{"compound": "Li2Tl2PuSe4", "space_group": "C2/m", "method": "r²SCAN+rVV10", "hole mass along an axis tilted 20° from [101] [m_0]": 0.59, "hole effective mass along the b axis [m_0]": 0.89, "hole mass along an axis tilted 19° from [10−1] [m_0]": 3.6}
{"compound": "GeOCl2", "space_group": "Pnna, #52", "method": "r²SCAN+rVV10", "hole effective mass along a [m_0]": 7.7, "hole effective mass along the b axis [m_0]": 9.2, "hole effective mass along c [m_0]": 25}
{"compound": "Cu3O2(BO3)", "space_group": "P2_1/c, #14", "method": "DFT-r2SCAN", "hole effective mass m_h* at 9° from the (100) normal [m_0]": 2.0, "hole effective mass along the b axis [m_0]": 2.7, "m_h* (9° from c) [m_0]": 5.3}
{"compound": "HfZrNi2Sn2", "space_group": "Pm, #6", "method": "DFT-r2SCAN", "hole effective mass along the b axis [m_0]": 0.80, "hole mass along an axis tilted 3° from [10−1] [m_0]": 0.82, "hole effective mass m_h* at 24° from the (100) normal [m_0]": 0.84}
{"compound": "V2O3F3", "space_group": "P1", "method": "r²SCAN+U", "hole effective mass along the b axis [m_0]": 34}
{"compound": "olivine-type Mn2SiSe4", "method": "DFT-r2SCAN", "hole effective mass along the b axis [m_0]": 0.37, "hole effective mass along c [m_0]": 1.2}
{"compound": "AgZrF5", "space_group": "Immm, #71", "method": "DFT-r2SCAN", "hole effective mass along c [m_0]": 1.2, "hole effective mass along a [m_0]": 9.0, "hole effective mass along the b axis [m_0]": 39}
{"compound": "RbBaMnO4", "space_group": "Pnma, #62", "method": "r²SCAN+U", "hole effective mass along the b axis [m_0]": 3.2, "hole effective mass along a [m_0]": 5.8, "hole effective mass along c [m_0]": 6.2}